Simulation summary

Calculations on ordered Si₀.₅Ge₀.₅ (Imm2) with HSE (remark: doubtful: it includes the strain energy of another functional's geometry) yield a formation energy of 0.01 eV/atom. Calculations on ScCuSnS3 (Cmc21) with GGA-PBEsol yield a formation energy of -1.06 eV/atom. With GGA-PBEsol, we obtain for MgHg3STe3 (Amm2) a formation energy of -0.30 eV/atom. With DFT-LDA, we obtain for Zr₂RuRh (Fm3̄m) a formation energy of -0.69 eV/atom. With HSE, we obtain for LaSc₅N₆ (P3̄m1) a formation energy of -1.86 eV/atom. With GGA-PBEsol, we obtain for LiTiNO (Pmmn) a formation energy of -2.12 eV/atom. Calculations on AgPS (Pnma) with WC (remark: doubtful: it includes the strain energy of another functional's geometry) yield a formation energy of -0.10 eV/atom. Calculations on TaMo5Rh2 (P-4m2) with r²SCAN yield a formation energy of -0.07 eV/atom. Calculations on Ca₃NbO₄ (P2/c) with r²SCAN yield a formation energy of -2.76 eV/atom. With r2SCAN+SOC, we obtain for V2Pd (Fmmm) a formation energy of -0.16 eV/atom. Calculations on SiP (R3m) with rev-vdW-DF2 yield a formation energy of -0.14 eV/atom. Measurements on SiP (Cmc21) find a formation enthalpy of -0.321 eV/atom (298 K). With MACE-MPA-0 (machine-learned potential), we obtain for Hg2Cd4SeTe5 (P3m1) a formation energy of -0.40 eV/atom. With vdW-DF2, we obtain for RbK₂LuBr₆ (R3) a formation energy of -2.11 eV/atom. Calculations on A15 V3Ga (Pm-3n) with GGA-PBEsol yield a formation energy of -0.21 eV/atom. Calculations on TlHSe (P1̄) with DFT-LDA (remark: doubtful: it relaxed to a cell whose proportions differ from the given one's by over 8%) yield a formation energy of -0.12 eV/atom. With r²SCAN, we obtain for HgCd₃S₂Te₂ (P3m1) a formation energy of -0.52 eV/atom. Calculations on BeGaB (F4̄3m) with GGA-PBEsol yield a formation energy of 0.15 eV/atom. With RPA@r2SCAN, we obtain for ordered Ta₀.₇₅Nb₀.₂₅Ru (Imm2) a formation energy of -0.33 eV/atom. With WC, we obtain for ScHf5 (P-62m) (remark: doubtful: it includes the strain energy of another functional's geometry) a formation energy of -0.01 eV/atom. Calculations on TiV₂Ru (F4̄3m) with rSCAN (remark: doubtful: it includes the strain energy of another functional's geometry) yield a formation energy of -0.30 eV/atom. Calculations on CuAuSn (P4/nmm) with r²SCAN yield a formation energy of 0.04 eV/atom. Calculations on Ca₂MgSbBi (Cmc2₁) with PET-OMAD-S+D3(BJ) (machine-learned potential) yield a formation energy of -0.88 eV/atom. With SevenNet-l3i5 (machine-learned potential), we obtain for ScGa₃N₃As (P3m1) a formation energy of -0.54 eV/atom. Calculations on SrCa₂LaRh (P4/mmm) with MS-B86bl yield a formation energy of -0.24 eV/atom. With GGA-PBEsol, we obtain for MgAg₂GeS₄ (P4̄2m) a formation energy of -0.52 eV/atom. Calculations on Ga₃AlN₃Sb (R3m) with GGA-PBEsol yield a formation energy of -0.11 eV/atom. With GGA-PBEsol, we obtain for Zn3Se2Te (Imm2) a formation energy of -0.57 eV/atom. Calculations on VRuSi (I4mm) with r²SCAN yield a formation energy of -0.50 eV/atom. Calculations on Be₃ZnSeTe₃ (R3m) with r2SCAN+D3(BJ)-ATM yield a formation energy of -0.52 eV/atom. With GGA-PBEsol, we obtain for CdHg4SSe4 (I-4m2) a formation energy of -0.27 eV/atom. With r²SCAN, we obtain for AgAuAl₂O₄ (P6̄m2) a formation energy of -2.18 eV/atom. With GGA-PBEsol, we obtain for ordered HgS₀.₇₅Te₀.₂₅ (P4̄m2) a formation energy of -0.17 eV/atom.